First-principles data

We ran PET-OMAD-S (machine-learned potential) on Ta5W3 (P4/mmm) (-1.6% uniaxial strain along [001]) and found that its energy difference ΔE with respect to the unstrained lattice is 2.104 meV/atom and its stress along the uniaxial loading direction (positive for tension) is -2.482 GPa. When kawazulite (Bi2Te2Se) (+0.75% axial strain in the [1-100] direction) is calculated with rVV10, the energy difference ΔE with respect to the unstrained lattice is 0.295 meV/atom and the stress along the uniaxial loading direction (positive for tension) is 0.370 GPa. When CdPb4S4Se (R3m) (+2.25% uniaxial strain along [11-20], other dimensions held) is calculated with SevenNet-0 (machine-learned potential), the energy difference ΔE with respect to the unstrained lattice is 2.645 meV/atom and the stress along the uniaxial loading direction (positive for tension) is 1.309 GPa. We ran PET-OMat-S (machine-learned potential) on Ag3 Cu1 Ti4 Zr4 (Cm) ((010)-plane biaxial strain: +1.5%) and found that its energy difference ΔE with respect to the unstrained lattice is 3.029 meV/atom and its average in-plane normal stress (+ tensile, − compressive) is 1.639 GPa. We ran PET-OMAD-S+D3(BJ) (machine-learned potential) on ordered In0.125Ga0.875Se0.875S0.125 (P3m1) ((0001)-plane biaxial strain: +3%) and found that its energy difference ΔE with respect to the unstrained lattice is 13.71 meV/atom and its average in-plane normal stress (+ tensile, − compressive) is 3.007 GPa. When Bi2 Te3 (Fdd2) ((100)-plane biaxial strain: -2%) is calculated with PET-OMat-S (machine-learned potential) (remark: doubtful: it relaxed to a cell whose proportions differ from the given one's by over 8%), the energy difference ΔE with respect to the unstrained lattice is 2.918 meV/atom and the average in-plane normal stress (+ tensile, − compressive) is -0.534 GPa. We ran Stillinger-Weber (force field) on ordered CdS0.8Se0.2 (R3m) (+1% biaxial (0001) strain at constant perpendicular cell length) and found that its energy difference ΔE with respect to the unstrained lattice is 2.398 meV/atom and its average in-plane normal stress (+ tensile, − compressive) is 1.462 GPa. We ran PET-OMat-S (machine-learned potential) on Ge4 Ni2 Pt1 (R-3m) ((0001)-plane biaxial strain: +1.2%) and found that its energy difference ΔE with respect to the unstrained lattice is 3.434 meV/atom and its average in-plane normal stress (+ tensile, − compressive) is 2.804 GPa. When Bi2 Ca4 O1 (I4/mmm) (+1.2% shear deformation between [001] and [100]) is calculated with PET-OMat-S (machine-learned potential), the energy difference ΔE with respect to the unstrained lattice is 0.311 meV/atom and the shear stress component is 0.297 GPa. We ran MACE-MPA-0 (machine-learned potential) on C1 Mo2 P2 Sr2 (C2/m) ((100)-plane biaxial strain: +2%) and found that its energy difference ΔE with respect to the unstrained lattice is 5.469 meV/atom and its average in-plane normal stress (+ tensile, − compressive) is 2.051 GPa. When Fe1 P4 Ru1 (P2/m) ((001)-plane biaxial strain: +2%) is calculated with MACE-MPA-0 (machine-learned potential), the energy difference ΔE with respect to the unstrained lattice is 12.60 meV/atom and the average in-plane normal stress (+ tensile, − compressive) is 7.045 GPa. When Yb2Eu2Bi2O (I4/mmm) (+4.5% biaxial strain in the (001) plane) is calculated with MACE-MPA-0 (machine-learned potential), the energy difference ΔE with respect to the unstrained lattice is 37.40 meV/atom and the average in-plane normal stress (+ tensile, − compressive) is 4.204 GPa. When Ba1 Ge1 Na2 S1 Se3 (Cm) ((001)-plane biaxial strain: +1%) is calculated with SevenNet-0 (machine-learned potential), the energy difference ΔE with respect to the unstrained lattice is 0.665 meV/atom and the average in-plane normal stress (+ tensile, − compressive) is 0.372 GPa. We ran DFT (PBEsol) on Ba1 Bi1 Hg1 Na1 (F-43m) ((111)-plane biaxial strain: +1%) and found that its energy difference ΔE with respect to the unstrained lattice is 0.711 meV/atom and its average in-plane normal stress (+ tensile, − compressive) is 0.427 GPa. When GaAl2PAs2 (Imm2) (-1% biaxial strain in the (100) plane) is calculated with DFT (r2SCAN), the energy difference ΔE with respect to the unstrained lattice is 2.517 meV/atom and the average in-plane normal stress (+ tensile, − compressive) is -1.762 GPa. When GeSi5 (P-3m1) (-1% uniaxial strain along [0001]) is calculated with Tersoff (force field), the energy difference ΔE with respect to the unstrained lattice is 1.058 meV/atom and the stress along the uniaxial loading direction (positive for tension) is -1.655 GPa. When Al1 Fe1 Ga4 (I4/mcm) (+3% [110] uniaxial strain, lateral dimensions fixed) is calculated with MACE-MPA-0 (machine-learned potential), the energy difference ΔE with respect to the unstrained lattice is 4.997 meV/atom and the stress along the uniaxial loading direction (positive for tension) is 3.333 GPa. We ran SevenNet-0 (machine-learned potential) on Hg2Be3Se3Te2 (Cm) (+2% uniaxial strain along [010], other dimensions held) and found that its energy difference ΔE with respect to the unstrained lattice is 2.232 meV/atom and its stress along the uniaxial loading direction (positive for tension) is 1.450 GPa. When Ag1 Ca2 S4 Sc1 (P2/m) (+2.4% [100] uniaxial strain, lateral dimensions fixed) is calculated with MACE-MPA-0 (machine-learned potential), the energy difference ΔE with respect to the unstrained lattice is 3.749 meV/atom and the stress along the uniaxial loading direction (positive for tension) is 2.304 GPa. When R-phase NiTi (P-3) (+1% [0001] uniaxial strain, lateral dimensions fixed) is calculated with EAM (force field) (remark: doubtful), the energy difference ΔE with respect to the unstrained lattice is 1.082 meV/atom and the stress along the uniaxial loading direction (positive for tension) is 2.412 GPa. When Nb1 Ru3 Si2 V1 (R3m) (+3% biaxial (0001) strain at constant perpendicular cell length) is calculated with SevenNet-0 (machine-learned potential), the energy difference ΔE with respect to the unstrained lattice is 31.78 meV/atom and the average in-plane normal stress (+ tensile, − compressive) is 10.38 GPa. We ran LAK on P1 Ta1 (I4_1md) (+1.6% axial strain in the [110] direction) and found that its energy difference ΔE with respect to the unstrained lattice is 5.079 meV/atom and its stress along the uniaxial loading direction (positive for tension) is 6.114 GPa. We ran hybrid DFT (HSE06) on Ba2Cu4Sn3Bi (P-4m2) (-2% biaxial strain in the (100) plane) and found that its energy difference ΔE with respect to the unstrained lattice is 6.479 meV/atom and its average in-plane normal stress (+ tensile, − compressive) is -2.112 GPa. When α-As2Te3 (C2/m) (-1.6% biaxial strain in the (100) plane) is calculated with r²SCAN+D3(BJ), the energy difference ΔE with respect to the unstrained lattice is 4.166 meV/atom and the average in-plane normal stress (+ tensile, − compressive) is -1.447 GPa.